DFT results

| crystal | symmetry | system | theory | remark | result | lab value |
|---|---|---|---|---|---|---|
| B1 CdS | - | point defect Ni_Cd, under the most favorable growth conditions for the defect | r²SCAN with HSE06 band edges | - | defect formation enthalpy with the Fermi energy at midgap 0.62 eV | - |
| CoSb2O3Br2 | No. 2 | - | r²SCAN+U+rVV10 | - | E_exfol 16.3 meV/Å²; exfoliation energy per atom 43 meV atom⁻¹; monolayer ionization energy 6.47 eV; electron affinity of the monolayer 3.44 eV | - |
| Bi2Pt2O7 | No. 227 | (111) surface plane, 3 O termination above BiPt3, from the bulk band edges | HSE06 hybrid DFT | - | conduction band minimum below the vacuum level 3.09 eV | - |
| NiNb3Se6 | No. 182 | (0001) surface plane, Ni termination above 3 Se | r2SCAN meta-GGA | - | WF 4.14 eV | - |
| ordered Sc0.5Al0.5N | No. 26 | point defect Al_i, under the most favorable growth conditions for the defect | r²SCAN with HSE06 band edges | further charges may be stable | ΔEf(q = +3) with the Fermi energy at the VBM -4.32 eV; ΔEf(q = +2) with the Fermi energy at the VBM -1.32 eV; ΔEf(q = +1) with the Fermi energy at the VBM 2.07 eV; ΔEf(q = 0) with the Fermi energy at the VBM 6.25 eV | - |
| Cu2FeSnSe4 | I-42m | (101) surface, ending in Se over Cu, from the bulk band edges | HSE06 hybrid DFT | - | conduction band minimum below the vacuum level 5.10 eV | - |
| Ta2Au | P42/mnm | (001) surface, ending in 4 Ta over Ta6Au5 | r2SCAN meta-GGA | - | WF 3.95 eV | - |
| Ba4Ti3O10 | No. 42 | point defect Fe_Ti, growth environment most conducive to this defect, lattice site 8c (0, 0.14, 0.49) | r²SCAN with HSE06 band edges | further charges may be stable | ΔEf(q = -2) with the Fermi energy at the VBM 5.13 eV | - |
| ScTe | No. 194 | (10-10) surface plane, Te (out of Sc2Te) termination above 2 Sc (out of Sc2Te) and 2 Te | r2SCAN meta-GGA | - | WF 3.49 eV | - |
| Ba4InIr3O12 | No. 12 | (110) surface plane, In termination above Ba | r2SCAN meta-GGA | - | WF 3.94 eV | - |
| LiAsF6 | R-3 | Mg on Li's site, in the growth that favours it most | r²SCAN with HSE06 band edges | further charges may be stable | defect formation enthalpy with the Fermi energy at midgap -0.34 eV | - |
| Si | - | Fe hopping between interstitial positions, +1 charge state, unpaired electrons: 3 | HSE06 hybrid DFT | The lowest form's or the saddle's largest moves, in the smaller cell and then in HSE06, add up to over 0.8 Å, so HSE06's value is less sure | E_mig for diffusion in three dimensions 0.62 eV | - |
| ordered MoSe0.5S1.5 | No. 156 | point defect F_Se, under the most favorable growth conditions for the defect | r²SCAN+rVV10 with HSE06 band edges | further charges may be stable | ΔEf(q = +1) with the Fermi energy at the VBM 0.58 eV; ΔEf(q = -1) with the Fermi energy at the VBM 2.66 eV | - |
| ZnGa2SiAs4 | I-42m | Zn on Ga's site, in the growth that favours it most | r²SCAN with HSE06 band edges | - | ΔEf(q = 0) with the Fermi energy at the VBM 0.53 eV; ΔEf(q = -1) with the Fermi energy at the VBM 0.55 eV | - |
| GaAl2N3 | Cm | N on Al's site, site 2a at 0.67 0 0.33 | r²SCAN with HSE06 band edges | further charges may be stable | transition level ε(−2/−1) measured from the VBM 3.91 eV; transition level ε(−2/−1) measured down from the CBM 0.78 eV | - |
| Zn8Se7S | F-43m | interstitial S | HSE06 hybrid DFT | - | ZPL energy for electron capture by the +1 charge state 2.21 eV; lattice relaxation energy for electron capture by the +1 charge state 0.43 eV; average phonon energy ⟨ħω⟩ for electron trapping at a defect of charge +1 37 meV; Huang–Rhys factor S (lower bound, electron capture, q = +1) 11.7; classical barrier height Eb for radiationless electron capture at defect charge +1 1.83 eV; Eem (radiative e⁻ capture, initial charge +1) 1.78 eV | - |
| Sr2InGa7 | P-4m2 | (112) surface, ending in 2 Ga over Sr2InGa3 | r2SCAN meta-GGA | - | WF 3.82 eV | - |
| FeSn(PO4)2 | No. 11 | (001) surface plane, O termination above P, from the bulk band edges | HSE06 hybrid DFT | - | E_vac − E_VBM 8.76 eV | - |
| La14MgIn | P4/mmm | (001) surface, ending in La2MgIn over 4 La | r2SCAN meta-GGA | - | WF 2.78 eV | - |
| SrLaCrO4 | No. 107 | (100) surface plane, SrLaCrO4 termination above SrLaCrO4 | r²SCAN+U | - | surface relaxation Δz of the outer La atoms (relative to the slab center, outward positive) -0.18 Å; surface relaxation Δz of the outer Sr atoms (relative to the slab center, outward positive) -0.17 Å; surface relaxation Δz of the outer Cr atoms (relative to the slab center, outward positive) -0.11 Å | - |
| BaAu2Al | No. 62 | (100) surface plane, Al termination above Ba | r2SCAN meta-GGA | - | WF 3.43 eV | - |
| rock salt HfN | No. 225 | (110) surface plane, a half-occupied layer of HfN termination above HfN | r2SCAN meta-GGA | - | WF 2.75 eV | HfN (Fm-3m): work function 3.7 eV |
| Tl3PS4 | No. 62 | (001) surface plane, Tl termination above S, 2 S (out of PS2), P (out of PS2) and 2 Tl, from the bulk band edges | r²SCAN+rVV10 | - | conduction band minimum below the vacuum level 3.36 eV | - |
| SmCuO2 | R-3m | (01-15) surface, ending in half a plane of Cu over SmO2, from the bulk band edges | r2SCAN meta-GGA | 4f levels left out | E_vac − E_VBM 4.46 eV | - |